crystal & symmetry & case & functional & remark & result \\
\hline
P2S7 & P21/c, #14 & holes in the valence band & r2SCAN with spin–orbit coupling & - & Seebeck coefficient S at T = 300 K and doping concentration 1e+18 cm⁻³ 609 μV K⁻¹; Seebeck coefficient S at T = 300 K and doping concentration 1e+19 cm⁻³ 411 μV K⁻¹; Seebeck coefficient S at T = 300 K and doping concentration 1e+20 cm⁻³ 216 μV K⁻¹; Seebeck coefficient S at T = 300 K and doping concentration 1e+21 cm⁻³ 40 μV K⁻¹ \\
ZrZnSr2S5 & Cmc21, #36 & holes in the valence band & HSE06 with spin–orbit coupling & - & maximum PF/τ at 300 K with a Seebeck coefficient of at least 100 μV/K in magnitude 5.6 ×10¹⁰ W/(m K² s) \\
BiLi5O5 & C2/m, #12 & - & DFT (r2SCAN) & - & highest linear electro-optical (Pockels) coefficient 0.00 pm/V; maximum n³r 0.00 pm/V; maximum n³r/ε with ε along the applied field 0.00 pm/V \\
Mn4Nd8Ba5O21 & I4/m, #87 & T/K = 300 & r2SCAN+U & - & median MFP of heat-carrying phonons 2.1 nm; median group velocity of heat-carrying phonons 2.1 km/s; median lifetime of heat-carrying phonons 1.2 ps \\
CdCu2GeTe3S & Cm, #8 & holes in the valence band & HSE06 with spin–orbit coupling & - & Seebeck coefficient S at T = 300 K and doping concentration 1e+18 cm⁻³ 383 μV K⁻¹; Seebeck coefficient S at T = 300 K and doping concentration 1e+19 cm⁻³ 200 μV K⁻¹; Seebeck coefficient S at T = 300 K and doping concentration 1e+20 cm⁻³ 84 μV K⁻¹; Seebeck coefficient S at T = 300 K and doping concentration 1e+21 cm⁻³ 40 μV K⁻¹ \\
IrSiSe & P21/c, #14 & - & DFT (r2SCAN) & - & centre of the most intense infrared absorption band 363 cm-1; intensity of the strongest IR band 446 km/mol; total infrared intensity 1401 km/mol; highest LO frequency of the IR-active modes 477 cm-1 \\
RuPrBa2O6 & C2/m, #12 & - & DFT (r2SCAN) & - & mean vibrational wavenumber of the Ba sublattice 89 cm-1; mean vibrational wavenumber of the Pr sublattice 155 cm-1; mean vibrational wavenumber of the Ru sublattice 264 cm-1; mean vibrational wavenumber of the O sublattice 362 cm-1 \\
Na4MgS6C6N6 & P-31c, #163 & - & DFT (r2SCAN) & - & square root of the per-axis mean-square displacement (MSD) of Na at 298 K 0.189 Å; square root of the per-axis mean-square displacement (MSD) of Mg at 298 K 0.134 Å; square root of the per-axis mean-square displacement (MSD) of C at 298 K 0.147 Å; square root of the per-axis mean-square displacement (MSD) of N at 298 K 0.168 Å; square root of the per-axis mean-square displacement (MSD) of S at 298 K 0.172 Å \\
potassium cuprate(III) (KCuO2) & Cmcm, #63 & - & DFT (r2SCAN) & - & high-frequency relative permittivity 3.68; lattice contribution to the static dielectric constant 2.38; index of refraction 1.92; double refraction 0.927; sub-gap reflectivity R 0.099; α_e 7.78 Å³ per formula unit \\
Zn2Ag2TeO6 & C2/m, #12 & holes in the valence band & HSE06 with spin–orbit coupling & - & Seebeck coefficient S at T = 300 K and doping concentration 1e+18 cm⁻³ 617 μV K⁻¹; Seebeck coefficient S at T = 300 K and doping concentration 1e+19 cm⁻³ 419 μV K⁻¹; Seebeck coefficient S at T = 300 K and doping concentration 1e+20 cm⁻³ 224 μV K⁻¹; Seebeck coefficient S at T = 300 K and doping concentration 1e+21 cm⁻³ 66 μV K⁻¹ \\
vacancy-ordered double perovskite dipotassium hexachloropalladate & Fm-3m, #225 & - & DFT (r2SCAN) & has imaginary modes; without LO-TO splitting & highest-frequency Γ mode without LO–TO splitting 344 cm-1 \\
zinc aluminum telluride (ZnAl2Te4) & I-4, #82 & - & r2SCAN+rVV10 & - & square root of the per-axis mean-square displacement (MSD) of Zn at 0 K 0.050 Å; square root of the per-axis mean-square displacement (MSD) of Al at 0 K 0.054 Å; square root of the per-axis mean-square displacement (MSD) of Te at 0 K 0.041 Å \\
NbTi4C4 & I4/m, #87 & - & DFT (r2SCAN) & - & Δa/a_0 in percent at a ΔV/V_0 of 1% 0.34; Δc/c_0 in percent at a ΔV/V_0 of 1% 0.31 \\
gamma-trilithium vanadate & - & - & DFT (r2SCAN) & - & r.m.s. amplitude of vibration of oxygen parallel to the a axis at 298 K 0.094 Å; RMS atomic displacement (O, b axis, 298 K) 0.094 Å; rms vibrational amplitude of oxygen in the c direction at 298 K 0.101 Å \\
α-zinc metaphosphate & - & T/K = 600 & DFT (r2SCAN) & - & median MFP of heat-carrying phonons 2.3 nm; median group velocity of heat-carrying phonons 3.2 km/s; median lifetime of heat-carrying phonons 0.70 ps \\
trigonal BaSi2 & P-3m1 & - & DFT (r2SCAN) & - & resistivity ρ_a at T = 300 K 28 μΩ cm; resistivity ρ_c at T = 300 K 48 μΩ cm \\